{"formula": "the gas-phase protolysis SiH(CH3)3 + CH3OH → Si(CH3)3(OCH3) + H2", "xc": "CCSD(T)//ωB97X-D3(BJ)", "ΔH of reaction at 298 K [kJ mol⁻¹]": -98.0}
{"formula": "the gas-phase reaction CH3CH2CHCH2 → CH2CHCH2 + CH3", "xc": "ωB97M(2)//PBE0-D3(BJ)", "molar reaction enthalpy at 298 K [kJ mol⁻¹]": 320.1}
{"formula": "the gas-phase reaction Ba(dmap)2 + H2O → Ba(OH)(dmap) + Hdmap", "case": "dmap: 1-dimethylamino-2-propoxo", "xc": "ωB97M(2)//PBE0-D3(BJ)", "remark": "not checked against measurements", "enthalpy change of the reaction at 298 K [kJ mol⁻¹]": 42.1}
{"formula": "gas-phase reaction Mg(NHtBu)2 → Mg(NH2)(NHtBu) + Me2C=CH2", "xc": "ωB97M-V//PBE0-D3(BJ)", "remark": "not checked against measurements", "enthalpy change of the reaction at 298 K [kJ mol⁻¹]": 61.4, "free energy change ΔG for the reaction at 298 K, 1 bar [kJ mol⁻¹]": 4, "free energy change ΔG for the reaction at 500 K, 1 bar [kJ mol⁻¹]": -37, "free energy change ΔG for the reaction at 700 K, 1 bar [kJ mol⁻¹]": -79}
{"formula": "gas-phase reaction HfCl4 + HOSiH2OSiH2OH → Hf(OSiH2OSiH2OH)Cl3 + HCl", "case": "second reactant: a molecular model of a pair of neighbouring silanols; surface modeled: silica", "xc": "ωB97M-V//ωB97X-D3(BJ)", "remark": "not checked against measurements; the new group bends back onto the metal, which a surface may not allow", "ΔH of reaction at 298 K [kJ mol⁻¹]": -59.1, "reaction Gibbs free energy (T = 100 °C, p = 1 bar) [kJ mol⁻¹]": -45.4, "reaction Gibbs free energy (T = 200 °C, p = 1 bar) [kJ mol⁻¹]": -41.7, "reaction Gibbs free energy (T = 300 °C, p = 1 bar) [kJ mol⁻¹]": -38.2, "reaction Gibbs free energy (T = 400 °C, p = 1 bar) [kJ mol⁻¹]": -34.8}
{"formula": "gas-phase reaction Al(OiPr)3 + NH3 → Al(NH2)(OiPr)2 + iPrOH", "xc": "ωB97M-V//PBE0-D3(BJ)", "remark": "not checked against measurements", "enthalpy change of the reaction at 298 K [kJ mol⁻¹]": 47.8, "free energy change ΔG for the reaction at 298 K, 1 bar [kJ mol⁻¹]": 30, "free energy change ΔG for the reaction at 500 K, 1 bar [kJ mol⁻¹]": 15, "free energy change ΔG for the reaction at 700 K, 1 bar [kJ mol⁻¹]": 0.0}
{"formula": "gas-phase reaction HfCp2Cl2 → HfCpCl2 + Cp", "xc": "r²SCAN+rVV10//PBE0-D3(BJ)", "remark": "not checked against measurements", "molar reaction enthalpy at 298 K [kJ mol⁻¹]": 365.9}
{"formula": "gas-phase reaction SiMe3(NHiPr) → SiHMe3 + HN=CMe2", "xc": "CCSD(T)//PBE0-D3(BJ)", "remark": "not checked against measurements", "enthalpy change of the reaction at 298 K [kJ mol⁻¹]": 134.9}
{"formula": "gas-phase silylation reaction MoOCl4 + SiH2Cl2 → MoO(SiHCl2)Cl3 + HCl", "xc": "PBE0-D3(BJ)//ωB97X-D3(BJ)", "remark": "not checked against measurements", "ΔH of reaction at 298 K [kJ mol⁻¹]": 21.0}
{"formula": "gas-phase reaction Rh(CH2CHCHCH2)Cp → RhCp + CH2CHCHCH2", "xc": "rev-vdW-DF2//PBE0-D3(BJ)", "remark": "not checked against measurements", "molar reaction enthalpy at 298 K [kJ mol⁻¹]": 348.2}
{"formula": "gas-phase reaction TiCl3 → TiCl2 + Cl", "xc": "rev-vdW-DF2//PBE0-D3(BJ)", "molar reaction enthalpy at 298 K [kJ mol⁻¹]": 467.5}
{"formula": "gas-phase reaction TaCl4(NEtMe) → TaCl4(NHMe) + C2H4", "xc": "r²SCAN-D4//PBE0-D3(BJ)", "remark": "not checked against measurements", "enthalpy change of the reaction at 298 K [kJ mol⁻¹]": 88.7}
{"formula": "gas-phase reaction Ir(acac)(CO)2 → Ir(acac)(CO) + CO", "case": "acac: acetylacetonate", "xc": "r²SCAN-D4//PBE0-D3(BJ)", "remark": "not checked against measurements", "molar reaction enthalpy at 298 K [kJ mol⁻¹]": 311.4}
{"formula": "the gas-phase reaction CH3CH(CH3)CH2CH(CH3)CH3 → CH3CH(CH2)CH3 + CH3CHCH3", "xc": "ωB97M-V//PBE0-D3(BJ)", "molar reaction enthalpy at 298 K [kJ mol⁻¹]": 361.2}
{"formula": "the gas-phase reaction AuMe3(PMe3) + H2O → AuMe2(OH)(PMe3) + CH4", "xc": "ωB97M(2)//PBE0-D3(BJ)", "remark": "not checked against measurements", "enthalpy change of the reaction at 298 K [kJ mol⁻¹]": -32.3}
{"formula": "bimolecular gas-phase insertion step SiH2 + SiH2Cl2 → SiH2ClSiH2Cl", "xc": "ωB97M-V//ωB97X-D3(BJ)", "ΔH of reaction at 298 K [kJ mol⁻¹]": -208.0, "reaction Gibbs free energy (T = 100 °C, p = 1 bar) [kJ mol⁻¹]": -150.6, "reaction Gibbs free energy (T = 200 °C, p = 1 bar) [kJ mol⁻¹]": -134.6, "reaction Gibbs free energy (T = 300 °C, p = 1 bar) [kJ mol⁻¹]": -118.7, "reaction Gibbs free energy (T = 400 °C, p = 1 bar) [kJ mol⁻¹]": -102.8}